DFT results

Q: What does LAK on r2SCAN geometries give for an O atom (bonded to 2 In and 1 Ga; to 2 In, 1 Ga and 1 Zn without the defect; 2.97 Å from the defect) at interstitial H (charge -1; as H on metal; nearest metals Zn at 1.8 Å, In at 1.9 Å, Zn at 2.7 Å, Ga at 2.7 Å and In at 2.8 Å) in amorphous InGaZnO4 of low density (5.24 g/cm³) (remark: such values missed their lab check; a learned potential made the glass; usually not the lowest form at this charge; includes a lasting rearrangement of the glass)?
A: The C_Q(¹⁷O) is 2.31 MHz.

Task: estimate the DFT (r2SCAN) result for an O atom (bonded to 4 In; 3.84 Å from the defect) at interstitial H (charge +1; as a hydroxyl; nearest metals Ga at 2.4 Å, Zn at 2.6 Å, Zn at 2.8 Å, Ga at 2.8 Å and In at 3.0 Å) in amorphous phase of In-Ga-Zn-O with 1:1:2 cation stoichiometry (remark: such values missed their lab check; a learned potential made the glass).
Answer: C_Q(¹⁷O) 4.37 MHz and quadrupolar asymmetry parameter ηQ 0.39

Task: estimate the LAK on r2SCAN geometries result for an O atom (bonded to 2 In and 1 Ga at 1.81 to 2.13 Å) (the lower in coupling of 2 such) in amorphous phase of In-Ga-Zn-O with 2:2:1 cation stoichiometry (non-defective cell, melt-quench realization 3) (remark: such values missed their lab check; a learned potential made the glass).
Answer: C_Q(¹⁷O) 4.38 MHz

Q: What does HSE06 on r2SCAN geometries give for an O atom (bonded to 2 In and 1 Zn; 2.86 Å from the defect) at an O vacancy holding two H (charge 0; as two H on metals; the missing O was bonded to 3 In; nearest metals In at 2.0 Å, In at 2.3 Å, In at 2.8 Å, Zn at 3.5 Å and Zn at 3.6 Å) in a-In-Zn-O (cation ratio In:Zn = 1:5) (remark: such values missed their lab check; a learned potential made the glass)?
A: The C_Q(¹⁷O) is 5.61 MHz.

Task: estimate the LAK on r2SCAN geometries result for an O atom (bonded to 2 Ga and 2 Zn; 3.48 Å from the defect) at interstitial H (charge -1; as a hydroxyl; nearest metals Zn at 2.5 Å, In at 2.6 Å, Ga at 2.6 Å, Zn at 2.6 Å and Zn at 2.7 Å) in amorphous phase of In-Ga-Zn-O with 2:1:2 cation stoichiometry (remark: such values missed their lab check; a learned potential made the glass; it may ionize in a larger cell; metals trap two of the electrons, and in HSE06 such forms are almost never as stable as charge +1).
Answer: C_Q(¹⁷O) 1.57 MHz

Task: estimate the LAK on r2SCAN geometries result for an O atom (neighbours In at 2.05 Å (which has 5 O), In at 2.09 Å (6 O), Zn at 2.10 Å (4 O), In at 2.56 Å (5 O); 2.44 Å from the defect) at interstitial H (charge -1; as H on metal; nearest metals Zn at 1.7 Å, In at 2.0 Å, In at 2.6 Å, Zn at 3.0 Å and Ga at 3.1 Å) in amorphous In-Ga-Zn oxide (In:Ga:Zn = 1:2:1) (remark: such values missed their lab check; a learned potential made the glass; usually not the lowest form at this charge).
Answer: C_Q(¹⁷O) -2.58 MHz and quadrupolar asymmetry parameter ηQ 0.51

Q: What does r2SCAN with semicore states give for an O atom (bonded to 1 Ga and 3 Zn at 1.87 to 2.15 Å) in amorphous phase of In-Ga-Zn-O with 1:3:2 cation stoichiometry (non-defective cell, melt-quench realization 1) (remark: such values missed their lab check; a learned potential made the glass)?
A: The C_Q(¹⁷O) is -3.04 MHz.

Task: estimate the HSE06 on r2SCAN geometries result for an O atom (bonded to 3 In and 1 Ga; 3.03 Å from the defect) at interstitial H (charge -1; as H on metal; nearest metals In at 1.9 Å, In at 2.2 Å, In at 2.6 Å, In at 3.2 Å and In at 3.3 Å) in amorphous phase of In-Ga-Zn-O with 10:1:1 cation stoichiometry (remark: such values missed their lab check; a learned potential made the glass; usually not the lowest form at this charge; the sign means little, as η is near 1).
Answer: C_Q(¹⁷O) 2.50 MHz

Q: What does LAK on r2SCAN geometries give for an O atom (bonded to 1 In and 2 Ga; 2.86 Å from the defect) at an O vacancy holding two H (charge +2; as one H on metal and a hydroxyl; the missing O was bonded to 2 In, 1 Ga and 1 Zn; nearest metals Ga at 1.8 Å, In at 2.2 Å, Zn at 2.5 Å, In at 2.5 Å and In at 3.6 Å) in amorphous phase of In-Ga-Zn-O with 2:3:1 cation stoichiometry (remark: such values missed their lab check; a learned potential made the glass)?
A: The C_Q(¹⁷O) is 4.14 MHz.

Task: estimate the DFT (r2SCAN) result for an O atom (bonded to 1 In and 3 Zn at 1.93 to 2.17 Å) in a-In-Zn-O (cation ratio In:Zn = 1:3) (non-defective cell, melt-quench realization 2) (remark: such values missed their lab check; a learned potential made the glass; the sign means little, as η is near 1).
Answer: C_Q(¹⁷O) -3.22 MHz and quadrupolar asymmetry parameter ηQ 0.90

Q: What does r2SCAN with semicore states give for an O atom (bonded to 3 In and 1 Ga at 1.90 to 2.36 Å) in a-In-Ga-O (cation ratio In:Ga = 1:1) (non-defective cell, melt-quench realization 1) (remark: such values missed their lab check; a learned potential made the glass)?
A: The C_Q(¹⁷O) is -3.19 MHz.

Q: What does DFT (r2SCAN) give for an O atom (bonded to 1 In, 1 Ga and 2 Zn at 1.89 to 2.48 Å) in amorphous phase of In-Ga-Zn-O with 1:3:6 cation stoichiometry (non-defective cell, melt-quench realization 4) (remark: such values missed their lab check; a learned potential made the glass; the sign means little, as η is near 1)?
A: The C_Q(¹⁷O) is -4.22 MHz and the quadrupolar asymmetry parameter ηQ is 0.92.

Task: estimate the HSE06 on r2SCAN geometries result for an O atom (bonded to 1 In and 3 Zn at 1.95 to 2.19 Å) in amorphous phase of In-Ga-Zn-O with 4:2:3 cation stoichiometry (non-defective cell, melt-quench realization 6) (remark: such values missed their lab check; a learned potential made the glass).
Answer: C_Q(¹⁷O) -1.18 MHz

Task: estimate the HSE06 on r2SCAN geometries result for an O atom (bonded to 1 In and 2 Ga; 2.58 Å from the defect) at an O vacancy holding two H (charge +2; as one H on metal and a hydroxyl; the missing O was bonded to 3 In and 1 Ga; nearest metals In at 2.1 Å, Ga at 2.1 Å, In at 2.4 Å, In at 2.6 Å and In at 3.3 Å) in amorphous In-Ga oxide (In:Ga = 2:1) (remark: such values missed their lab check; a learned potential made the glass).
Answer: C_Q(¹⁷O) 5.49 MHz

Task: estimate the DFT (r2SCAN) result for an O atom (bonded to 3 In and 1 Ga at 1.91 to 2.29 Å) in a-In-Ga-O (cation ratio In:Ga = 3:1) (non-defective cell, melt-quench realization 2) (remark: such values missed their lab check; a learned potential made the glass).
Answer: C_Q(¹⁷O) -2.44 MHz and quadrupolar asymmetry parameter ηQ 0.55

Task: estimate the HSE06 on r2SCAN geometries result for an O atom (bonded to 4 In; 3.34 Å from the defect) at interstitial H (charge -1; as a hydroxyl; nearest metals In at 2.7 Å, In at 2.7 Å, In at 2.9 Å, In at 3.0 Å and Ga at 3.0 Å) in amorphous In-Ga-Zn oxide (In:Ga:Zn = 3:1:1) (remark: such values missed their lab check; a learned potential made the glass; metals trap two of the electrons, and in HSE06 such forms are almost never as stable as charge +1).
Answer: C_Q(¹⁷O) -1.98 MHz

Task: estimate the LAK on r2SCAN geometries result for an O atom (bonded to 1 In and 2 Ga; 3.15 Å from the defect) at an O vacancy holding one H (charge -1; as H on metal; the missing O was bonded to 3 In and 1 Zn; nearest metals Ga at 1.6 Å, In at 1.7 Å, In at 2.4 Å, Zn at 3.0 Å and In at 3.6 Å) in amorphous phase of In-Ga-Zn-O with 2:1:1 cation stoichiometry (remark: such values missed their lab check; a learned potential made the glass; metals trap two of the electrons, and in HSE06 such forms are almost never as stable as charge +1; the sign means little, as η is near 1).
Answer: C_Q(¹⁷O) -4.49 MHz

Task: estimate the HSE06 on r2SCAN geometries result for an O atom (neighbours Ga at 1.86 Å (which has 5 O), Ga at 1.93 Å (4 O), Ga at 1.99 Å (4 O), Zn at 2.38 Å (5 O); 2.2 Å from the defect) at an O vacancy holding one H (charge +1; as H on metal; the missing O was bonded to 3 Ga; nearest metals Ga at 1.8 Å, Ga at 2.0 Å, Ga at 2.2 Å, Ga at 3.1 Å and Zn at 3.1 Å) in amorphous phase of In-Ga-Zn-O with 1:4:1 cation stoichiometry (remark: such values missed their lab check; a learned potential made the glass).
Answer: C_Q(¹⁷O) 5.48 MHz and quadrupolar asymmetry parameter ηQ 0.25

Q: What does DFT (r2SCAN) give for an O atom (bonded to 1 In and 2 Ga; 3.05 Å from the defect) at interstitial H (charge -1; as a hydroxyl; nearest metals Ga at 2.3 Å, Ga at 2.6 Å, Ga at 2.7 Å, In at 2.8 Å and Ga at 3.1 Å) in a-In-Ga-O (cation ratio In:Ga = 1:2) (remark: such values missed their lab check; a learned potential made the glass; metals trap two of the electrons, and in HSE06 such forms are almost never as stable as charge +1; includes a lasting rearrangement of the glass)?
A: The C_Q(¹⁷O) is 5.28 MHz and the quadrupolar asymmetry parameter ηQ is 0.56.

Task: estimate the HSE06 on r2SCAN geometries result for an O atom (bonded to 2 In and 1 Ga; 3.99 Å from the defect) at interstitial H (charge +1; as a hydroxyl; nearest metals Zn at 2.3 Å, Ga at 2.4 Å, Zn at 2.7 Å, In at 2.8 Å and Ga at 2.9 Å) in amorphous phase of In-Ga-Zn-O with 3:1:2 cation stoichiometry (remark: such values missed their lab check; a learned potential made the glass).
Answer: C_Q(¹⁷O) 5.62 MHz

Q: What does DFT (r2SCAN) give for an O atom (bonded to 4 Zn; 3.46 Å from the defect) at interstitial H (charge -1; as a hydroxyl; nearest metals Zn at 2.7 Å, In at 2.7 Å, In at 2.8 Å, Zn at 2.8 Å and In at 3.0 Å) in a-In-Zn-O (cation ratio In:Zn = 1:1) (remark: such values missed their lab check; a learned potential made the glass; it may ionize in a larger cell; metals trap two of the electrons, and in HSE06 such forms are almost never as stable as charge +1; includes a lasting rearrangement of the glass)?
A: The C_Q(¹⁷O) is -2.06 MHz and the quadrupolar asymmetry parameter ηQ is 0.58.

Task: estimate the LAK on r2SCAN geometries result for an O atom (bonded to 3 Ga; 2.66 Å from the defect) at an O vacancy (charge +2; the missing O was bonded to 3 Ga; nearest metals Ga at 1.8 Å, Ga at 2.2 Å, Ga at 2.4 Å, Ga at 2.4 Å and Ga at 3.2 Å) in a-Ga2O3 (remark: such values missed their lab check; a learned potential made the glass; includes a lasting rearrangement of the glass).
Answer: C_Q(¹⁷O) 5.48 MHz